1. clean Ru(0001), reaction [C6H15O3Si]* + Hf(MeCp)2Me(OMe) → Me* + [C6H15O3Si]Hf(MeCp)2(OMe)* (Hf(MeCp)2Me(OMe) = methoxo(methyl)bis(methylcyclopentadienyl)hafnium) at a full inhibitor layer of trimethoxy(propyl)silane (bound by Si(nPr)(OMe)3 → SiC6H15O3* + ½ H2; 1.9 per nm²), 1.57 nm² cell, gas at 10 Pa: transition-state theory on r2SCAN+rVV10 (remark: not checked against measurements; with estimated vibrations) log10 of the pre-exponential factor for the reaction from the adsorbed state in s⁻¹ at 250 °C 10.5, log10 k$_{fwd}$ (k$_{fwd}$ in s⁻¹, adsorbed reactant) at 250 °C -8.7
2. OH-terminated amorphous SiO$_{2}$ (4.1 OH nm⁻²), reaction Ru(acac)2(CO)2 → Ru(acac)2(CO)* + CO (Ru(acac)2(CO)2 = bis(acetylacetonato)dicarbonylruthenium) at a full inhibitor layer of bis(dimethylamino)dimethylsilane (bound by SiMe2(NMe2)2 + H* → SiC4H12N* + C2H7N; 2.1 per nm²), less one molecule per cell,, 1.45 nm² cell, gas at 10 Pa: transition-state theory on r2SCAN+rVV10 (remark: not checked against measurements; an unconfirmed saddle; one patch of a glass that a learned potential made; the reference layer relaxed to a lower form; the slab has a lower form; with estimated vibrations) log10 of the pre-exponential factor for the reaction from the adsorbed state in s⁻¹ at 250 °C 11.0, log10 k$_{fwd}$ (k$_{fwd}$ in s⁻¹, adsorbed reactant) at 250 °C -12.4
3. bare Cu(111), reaction [C2H5S]* + HfCp(NMe2)3 → NMe2* + [C2H5S]Hf(C5H5)(NMe2)2 (HfCp(NMe2)3 = (cyclopentadienyl)tris(dimethylamido)hafnium) at a full inhibitor layer of ethanethiol (bound by EtSH → C2H5S* + ½ H2; 6.1 per nm²), less one molecule per cell,, 1.48 nm² cell, gas at 10 Pa: transition-state theory on r2SCAN+rVV10 (remark: not checked against measurements; from a constrained structure, not a true saddle; with estimated vibrations) log10 of the pre-exponential factor for the reaction from the adsorbed state in s⁻¹ at 250 °C 12.7, log10 k$_{fwd}$ (k$_{fwd}$ in s⁻¹, adsorbed reactant) at 250 °C -11.5
4. clean W(110), reaction Ru(tmm)(CO)3 → Ru(tmm)(CO)3* (between the inhibitors; Ru(tmm)(CO)3 = tricarbonyl(trimethylenemethane)ruthenium) at a full inhibitor layer of butanal (bound by butanal → C4H7O* + ½ H2; 4.0 per nm²), less one molecule per cell,, 1.48 nm² cell, gas at 10 Pa: transition-state theory on r2SCAN+rVV10 (remark: not checked against measurements; from a constrained structure, not a true saddle; the inhibitors move aside, over an unknown barrier; the top may be a constrained point on the way into the layer; with estimated vibrations) log10 of the pre-exponential factor for the reaction from the adsorbed state in s⁻¹ at 250 °C 13.5, log10 k$_{fwd}$ (k$_{fwd}$ in s⁻¹, adsorbed reactant) at 250 °C 4.0